Simulation summary

Within DFT-r2SCAN, tetragonal Pt<sub>5</sub>Cu(110) in P4/mmm, #123 (3.9 Å thick) (remark: doubtful) is found to have a density of states within about 0.2 eV of the Fermi level of 1.419 states/eV per atom.
A neutral Hf vacancy in tetragonal ordered Hf<sub>0.4</sub>Zr<sub>0.6</sub>N in I4/mmm, #139 (50-site supercell) was studied in SG4, where its density of states within about 0.4 eV of the Fermi level equals 0.268 states/eV per atom.
trigonal Hf<sub>8</sub>Ga<sub>2</sub>C<sub>3</sub>N<sub>3</sub> in P-3m1, #164 was studied in vdW-DF3-opt2, where its density of states within about 0.4 eV of the Fermi level equals 0.242 states/eV per atom.
Vanadium incorporated on the W sublattice in hexagonal WRuB<sub>4</sub> in P-6m2, #187 (site fraction 1/4) was studied in PET-MAD-S 1.6 (machine-learned potential), where its substitution energy equals 0.14 eV.
Within DFT-r2SCAN, trigonal Sr<sub>2</sub>CN<sub>2</sub>F<sub>2</sub> in P-3m1, #164 (remark: doubtful) is found to have a hole mass (harmonic mean over directions) of 6.373 m_e.
Cu substituting for Si in B20 NiSi in P213 (1 in 16) was studied in DFT-PBEsol, where its substitution energy equals -0.86 eV.
The (010) surface of Zr3Co2Ga4 in C2/m (8.1 Å film) was studied in DFT-r2SCAN, where its mean distance to the nearest neighbour equals 2.446 Å, its distance between the film's outermost nuclei equals 6.775 Å and its shortest distance between two atoms equals 2.353 Å.
A (11-20)-cut slab of Co<sub>3</sub>Cu (approx. thickness: 7 Å, orientation: {110} (parent cubic basis)) was studied in DFT-PBEsol, where its lattice constant a equals 4.260 Å, its lattice constant b equals 8.239 Å, its mean distance to the nearest neighbour equals 2.358 Å and its height between the outermost atoms equals 6.136 Å.